Calculated properties

formula, symmetry, system, theory, surface energy [J/m²]
LaNiRuGe2, I-4m2, "(100) surface, 12.2 Å film", r²SCAN+rVV10, 1.71